Calculated properties

Bi2O4Sr (C2/m), Rh at the Bi position (Rh_Bi) (site 2 of 2), 1/8 substitution by r2SCAN+D3(BJ) → unit cell dimension a 18.95 Å, b-axis lattice constant 4.272 Å, lattice parameter c 5.969 Å, mean distance between the dopant and its 4 nearest neighbours 1.970 Å, volume change per atom -3.874 %